We ran r2SCAN with semicore states on an O atom (bonded to 1 In and 2 Ga at 1.80 to 2.13 Å) in amorphous In-Ga-O with In:Ga = 2:1 (defect-free, quenched sample 6) (remark: such values missed their lab check; a learned potential made the glass) and found that its C_Q(¹⁷O) is 5.98 MHz. We ran LAK on r2SCAN geometries on an O atom (bonded to 3 Ga at 1.86 to 1.93 Å) (the 3rd highest in coupling of 3 such) in amorphous Ga2O3 (defect-free, quenched sample 5) (remark: such values missed their lab check; a learned potential made the glass) and found that its C_Q(¹⁷O) is 4.42 MHz. When an O atom (bonded to 2 Ga and 2 Zn; 2.70 Å from the defect) at an O vacancy holding one H (charge -1; as H on metal; the missing O was bonded to 2 Ga and 1 Zn; nearest metals Ga at 1.2 Å, Ga at 1.8 Å, Zn at 2.1 Å, Ga at 3.4 Å and Ga at 3.7 Å) in amorphous Ga-Zn oxide (Ga:Zn = 1:1) is calculated with LAK on r2SCAN geometries (remark: such values missed their lab check; a learned potential made the glass; metals trap two of the electrons), the C_Q(¹⁷O) is 2.74 MHz. We ran HSE06 on r2SCAN geometries on an O atom (bonded to 1 In and 2 Ga; 2.98 Å from the defect) at an O vacancy (charge +2; the missing O was bonded to 1 In and 2 Ga; nearest metals Ga at 1.9 Å, Ga at 2.3 Å, In at 2.5 Å, In at 3.0 Å and Ga at 3.2 Å) in a-In–Ga–Zn–O with cation ratio In:Ga:Zn = 2:3:1 (remark: such values missed their lab check; a learned potential made the glass) and found that its C_Q(¹⁷O) is 6.00 MHz. We ran LAK on r2SCAN geometries on an O atom (bonded to 2 In and 2 Zn; 3.87 Å from the defect) at an O vacancy (charge 0; the missing O was bonded to 1 In and 3 Zn; nearest metals Zn at 1.8 Å, Zn at 1.9 Å, In at 2.2 Å, Zn at 2.8 Å and Zn at 3.4 Å) in amorphous In-Zn-O with In:Zn = 1:3 (remark: such values missed their lab check; a learned potential made the glass) and found that its C_Q(¹⁷O) is 1.30 MHz. We ran LAK on r2SCAN geometries on an O atom (bonded to 3 In and 1 Zn at 2.01 to 2.18 Å) in a-In–Ga–Zn–O with cation ratio In:Ga:Zn = 5:1:3 (defect-free, quenched sample 5) (remark: such values missed their lab check; a learned potential made the glass) and found that its C_Q(¹⁷O) is -1.73 MHz. When an O atom (bonded to 3 Ga; 2.85 Å from the defect) at an O vacancy holding one H (charge +1; as H on metal; the missing O was bonded to 1 In and 3 Ga; nearest metals Ga at 1.9 Å, Ga at 2.1 Å, Ga at 2.5 Å, In at 2.5 Å and Ga at 3.2 Å) in amorphous In-Ga-Zn oxide (In:Ga:Zn = 1:4:1) is calculated with HSE06 on r2SCAN geometries (remark: such values missed their lab check; a learned potential made the glass), the C_Q(¹⁷O) is 4.83 MHz. When an O atom (bonded to 3 In and 1 Ga; 3.65 Å from the defect) at an O vacancy (charge 0; the missing O was bonded to 3 In and 1 Ga; nearest metals In at 1.9 Å, In at 2.1 Å, In at 2.4 Å, Ga at 2.4 Å and Ga at 3.7 Å) in a-In–Ga–Zn–O with cation ratio In:Ga:Zn = 3:2:1 is calculated with HSE06 on r2SCAN geometries (remark: such values missed their lab check; a learned potential made the glass; it may ionize in a larger cell), the C_Q(¹⁷O) is 5.62 MHz. We ran LAK on r2SCAN geometries on an O atom (bonded to 3 In and 1 Zn at 2.02 to 2.44 Å) in amorphous In-Zn-O with In:Zn = 5:1 (defect-free, quenched sample 7) (remark: such values missed their lab check; a learned potential made the glass; the sign means little, as η is near 1) and found that its C_Q(¹⁷O) is -2.79 MHz. We ran LAK on r2SCAN geometries on an O atom (bonded to 1 In and 3 Zn; 2.97 Å from the defect) at an O vacancy holding one H (charge +1; as H on metal; the missing O was bonded to 2 In and 2 Zn; nearest metals In at 1.8 Å, In at 2.1 Å, Zn at 2.4 Å, Zn at 2.7 Å and Zn at 2.9 Å) in a-In–Ga–Zn–O with cation ratio In:Ga:Zn = 5:1:6 (remark: such values missed their lab check; a learned potential made the glass; includes a lasting rearrangement of the glass; the sign means little, as η is near 1) and found that its C_Q(¹⁷O) is -1.74 MHz. When an O atom (bonded to 2 In, 1 Ga and 1 Zn at 1.97 to 2.35 Å) in a-In–Ga–Zn–O with cation ratio In:Ga:Zn = 3:1:1 (defect-free, quenched sample 6) is calculated with r2SCAN with semicore states (remark: such values missed their lab check; a learned potential made the glass), the C_Q(¹⁷O) is -4.16 MHz. When an O atom (bonded to 2 In and 1 Zn; 2.14 Å from the defect) at interstitial H (charge -1; as a hydroxyl; nearest metals Zn at 2.6 Å, In at 2.8 Å, Ga at 2.8 Å, In at 2.8 Å and Zn at 2.9 Å) in a-In–Ga–Zn–O with cation ratio In:Ga:Zn = 3:1:2 is calculated with LAK on r2SCAN geometries (remark: such values missed their lab check; a learned potential made the glass; it may ionize in a larger cell; metals trap two of the electrons, and in HSE06 such forms are almost never as stable as charge +1), the C_Q(¹⁷O) is 4.08 MHz. We ran LAK on r2SCAN geometries on an O atom (bonded to 2 Ga and 1 Zn; 3.78 Å from the defect) at interstitial H (charge -1; as H on metal; nearest metals Ga at 1.5 Å, Ga at 3.3 Å, Zn at 3.3 Å, Ga at 3.3 Å and Ga at 3.4 Å) in amorphous Ga-Zn-O with Ga:Zn = 2:1 (remark: such values missed their lab check; a learned potential made the glass; usually not the lowest form at this charge; includes a lasting rearrangement of the glass) and found that its C_Q(¹⁷O) is 4.19 MHz. We ran DFT-r2SCAN on an O atom (neighbours Ga at 1.83 Å (which has 4 O), Zn at 1.85 Å (3 O), Zn at 2.01 Å (4 O); 2.59 Å from the defect) at an O vacancy (charge 0; the missing O was bonded to 2 Ga and 1 Zn; nearest metals Ga at 1.5 Å, Ga at 1.6 Å, Zn at 2.4 Å, Ga at 3.3 Å and Zn at 3.5 Å) in a-In–Ga–Zn–O with cation ratio In:Ga:Zn = 1:3:6 (remark: such values missed their lab check; a learned potential made the glass) and found that its C_Q(¹⁷O) is 4.52 MHz and its η$_{Q}$ is 0.49. When an O atom (bonded to 4 Zn; 2.92 Å from the defect) at an O vacancy holding one H (charge +1; as H on metal; the missing O was bonded to 1 Ga and 3 Zn; nearest metals Zn at 1.8 Å, Zn at 1.9 Å, Zn at 2.8 Å, Ga at 3.0 Å and Zn at 3.2 Å) in amorphous Ga-Zn-O with Ga:Zn = 1:2 is calculated with LAK on r2SCAN geometries (remark: such values missed their lab check; a learned potential made the glass; includes a lasting rearrangement of the glass), the C_Q(¹⁷O) is 1.72 MHz. We ran DFT-r2SCAN on an O atom (bonded to 1 In and 2 Ga; 2.98 Å from the defect) at interstitial H (charge -1; as H on metal; nearest metals Ga at 1.5 Å, Ga at 2.6 Å, Ga at 2.7 Å, In at 2.8 Å and Ga at 3.1 Å) in amorphous In-Ga-O with In:Ga = 1:5 (remark: such values missed their lab check; a learned potential made the glass; usually not the lowest form at this charge; includes a lasting rearrangement of the glass; the sign means little, as η is near 1) and found that its C_Q(¹⁷O) is 2.73 MHz and its η$_{Q}$ is 0.95.